DFT results

Si–N bond scission in aqueous Si(CH<sub>3</sub>)(OH)<sub>2</sub>-NHSiH<sub>3</sub>, a molecular model of SiCN, by H2O with the aid of NH<sub>3</sub> (3 added explicit waters, c(etchant) = 1 mol/L, along the associative path) was studied in r2SCAN-D4/SMD//B3LYP-D4 (remark: this method missed its lab check; in ωB97M-V/SMD it lies below a neighboring minimum, so is no barrier from that side), where its Gibbs energy of the third transition state relative to the separated reactants (Si-N breaks, 25 °C) equals 35.5 kJ/mol.
Within ωB97M-V/SMD//B3LYP-D4, acid hydrolysis of the Si–C bond in the low-k organosilicate cluster model Si(OH)<sub>3</sub>-CH<sub>3</sub> by aqueous H<sub>3</sub>O⁺ (6 extra explicit H2O, [etchant] = 1 M, dissociative mechanism) (remark: this method missed its lab check; no saddle was found, so a constrained structure stands in for it; probably too high, as the hydronium must stay beside the bond) is found to have a Gibbs energy of the third transition state relative to the separated reactants (Si-O forms and 3 H transfers, 25 °C) of 143.0 kJ/mol.
Within r2SCAN-D4/SMD//B3LYP-D4, H<sub>3</sub>O⁺-assisted hydrolytic cleavage of the Ge–O linkage of Ge(OH)<sub>3</sub>-OSiH<sub>3</sub> (a molecular model of SiGe oxide) in water (4 added explicit waters, c(etchant) = 1 mol/L, along the associative path) (remark: this method missed its lab check; in ωB97M-V/SMD it lies below a neighboring minimum, so is no barrier from that side; probably too high, as the hydronium must stay beside the bond) is found to have a Gibbs energy of the third transition state relative to the separated reactants (H transfer, 25 °C) of 38.1 kJ/mol and a Gibbs energy of the fourth transition state relative to the separated reactants (Ge-O breaks, 25 °C) of 45.6 kJ/mol.
Within r2SCAN-D4/SMD//B3LYP-D4, aqueous-phase B–O bond breaking in the BF<sub>2</sub>-OSi(OH)<sub>3</sub> borosilicate-glass cluster model by two molecules of HF (associative route in 1 M pre-associated etchant with 3 extra explicit solvent waters) (remark: this method missed its lab check; no saddle was found, so a constrained structure stands in for it) is found to have a Gibbs energy of the third transition state relative to the separated reactants (B-O breaks, 25 °C) of 38.5 kJ/mol.
the aqueous cleavage of the Si-H bond of Si(OSiH3)3-H (a cluster model of silicon's native oxide) by OH⁻ (3 further explicit waters, etchant at 1 mol/L, associative path) was studied in PBE0-D3(BJ)/SMD//B3LYP-D4 (remark: this method missed its lab check; in ωB97M-V/SMD it lies below a neighboring minimum, so is no barrier from that side), where its Gibbs energy of the third transition state relative to the separated reactants (H transfer, 25 °C) equals 13.3 kJ/mol.
Within ωB97M-V/SMD//B3LYP-D4, Si–O bond cleavage by HF in the low-k organosilicate cluster model Si(CH<sub>3</sub>)(OH)<sub>2</sub>-OSiH<sub>3</sub> in aqueous solution (2 added explicit waters, c(etchant) = 1 mol/L, along the associative path) (remark: this method missed its lab check; in ωB97M-V/SMD it lies below a neighboring minimum, so is no barrier from that side) is found to have a Gibbs energy of the third transition state relative to the separated reactants (Si-O breaks, 25 °C) of 43.8 kJ/mol.
water attack on cluster-modeled SiO<sub>2</sub> (SiF<sub>3</sub>-OSi(OH)<sub>3</sub>) with Si-O bond rupture in aqueous solution (1 additional explicit water molecule(s), neat water, associative pathway) was studied in ωB97M-V/SMD//B3LYP-D4 (remark: this method missed its lab check; the vibrations don't confirm a saddle), where its Gibbs energy of the third transition state relative to the separated reactants (H transfer, 25 °C) equals 49.4 kJ/mol.
Within ωB97M-V/SMD//B3LYP-D4, the aqueous cleavage of the Ge-O bond of Ge(OGeH3)2(OH)-OGeH3 (a cluster model of GeO2) by F⁻ (3 further explicit waters, etchant at 1 mol/L, associative path) (remark: this method missed its lab check; in ωB97M-V/SMD it lies below a neighboring minimum, so is no barrier from that side) is found to have a Gibbs energy of the third transition state relative to the separated reactants (Ge-O breaks, 25 °C) of 66.7 kJ/mol.
Si–Si bond scission by aqueous OH⁻ in SiF<sub>3</sub>-Si(SiH<sub>3</sub>)(GeH<sub>3</sub>)<sub>2</sub> (SiGe cluster model) (3 added explicit waters, c(etchant) = 1 mol/L, along the associative path) was studied in r2SCAN-D4/SMD//B3LYP-D4 (remark: this method missed its lab check; in ωB97M-V/SMD it lies below a neighboring minimum, so is no barrier from that side), where its Gibbs energy of the third transition state relative to the separated reactants (H transfer, 25 °C) equals -45.9 kJ/mol.
Within ωB97M-V/C-PCM//B3LYP-D4, the aqueous cleavage of the Si-O bond of Si(OH)3-OAs(OH)2 (a cluster model of arsenic-doped oxide) by HF2⁻ with NH4⁺ (3 further explicit waters, etchant at 1 mol/L, its parts already together, associative path) (remark: this method missed its lab check; in ωB97M-V/SMD it lies below a neighboring minimum, so is no barrier from that side) is found to have a Gibbs energy of the third transition state relative to the separated reactants (Si-O breaks, 25 °C) of 35.5 kJ/mol.
Within ωB97M-V/SMD//B3LYP-D4, the reaction SiF<sub>3</sub>-OAl(OH)<sub>2</sub>(H<sub>2</sub>O) + H2O assisted by H<sub>3</sub>PO<sub>4</sub> (aqueous Si–O cleavage, Al silicate cluster model) (3 added explicit waters, c(etchant) = 1 mol/L, along the associative path) (remark: this method missed its lab check; in ωB97M-V/SMD it lies below a neighboring minimum, so is no barrier from that side; includes the metal's uptake of water; the metal may hold too few waters; forms with a further bridge, which can be much lower, were left out) is found to have a Gibbs energy of the third transition state relative to the separated reactants (H transfer, 25 °C) of -27.6 kJ/mol.
Si–Si bond scission in SiHF<sub>2</sub>-SiH<sub>3</sub> (Si cluster model) by aqueous F⁻ in the presence of NH<sub>4</sub>⁺ (associative route in 1 M pre-associated etchant with 3 extra explicit solvent waters) was studied in ωB97M-V/C-PCM//B3LYP-D4 (remark: this method missed its lab check; in ωB97M-V/SMD it lies below a neighboring minimum, so is no barrier from that side), where its Gibbs energy of the third transition state relative to the separated reactants (2 H transfers, 25 °C) equals 32.5 kJ/mol.
the aqueous cleavage of the Si-N bond of Si(SiH3)2(NH2)-NHSiH3 (a cluster model of silicon-rich nitride) by HF with H3O⁺ (associative route in 1 M pre-associated etchant with 3 extra explicit solvent waters) was studied in ωB97M-V/SMD//B3LYP-D4 (remark: this method missed its lab check; no saddle was found, so a constrained structure stands in for it), where its Gibbs energy of the third transition state relative to the separated reactants (Si-N breaks, 25 °C) equals -38.0 kJ/mol.
the aqueous cleavage of the Si-N bond of Si(OSi(OH)3)(OH)2-NHSiH3 (a cluster model of nitride with silica on it) by F⁻ with NH4⁺ (associative route in 1 M pre-associated etchant with 3 extra explicit solvent waters) was studied in PBE0-D3(BJ)/SMD//B3LYP-D4 (remark: this method missed its lab check; in ωB97M-V/SMD it lies below a neighboring minimum, so is no barrier from that side), where its Gibbs energy of the third transition state relative to the separated reactants (H transfer, 25 °C) equals 18.1 kJ/mol and its Gibbs energy of the fourth transition state relative to the separated reactants (Si-N breaks, 25 °C) equals 25.3 kJ/mol.
the aqueous In(OH)<sub>2</sub>(H<sub>2</sub>O)-AsH<sub>2</sub> + H<sub>2</sub>SO<sub>4</sub> reaction (In–As cleavage, InAs cluster model) (3 extra explicit H2O, [preassociated etchant] = 1 M, via initial coordination of the entering group to the metal) was studied in ωB97M-V/SMD//B3LYP-D4 (remark: this method missed its lab check; includes the metal's uptake of water; the metal may hold too few waters), where its Gibbs energy of the third transition state relative to the separated reactants (In-As breaks, 25 °C) equals -33.4 kJ/mol and its Gibbs energy of the product complex relative to the separated reactants (25 °C) equals -63.4 kJ/mol.